- Ti2SiC (space group P63/mmc): DFT-PBEsol electrical resistivity at 300 K 14 μΩ·cm
- MgCaNi₂P₂ (space group P3̄m1): DFT-r2SCAN density 4.433 g/cm3, mean nearest-neighbor separation 2.458 Å, unit-cell edge length a 3.952 Å, c-axis lattice parameter 6.749 Å, average of the 14 shortest interatomic distances from the Ca site 3.125 Å